{"compound": "cubic Sr-Pt-Sn compound SrPt₄Sn", "space_group": "#216", "method": "DFT-r2SCAN", "spectral position of the reflectivity minimum [nm]": 690, "dip reflectance [%]": 56}
{"compound": "monoclinic titanium aluminum nitride Ti₃AlN", "space_group": "#12", "method": "DFT-r2SCAN", "Im ε_inter at ħω = 0.5 eV": 67, "Im ε_inter at ħω = 0.75 eV": 45, "Im ε_inter at ħω = 1 eV": 35, "Im ε_inter at ħω = 1.25 eV": 29, "Im ε_inter at ħω = 1.5 eV": 26, "Im ε_inter at ħω = 2 eV": 20}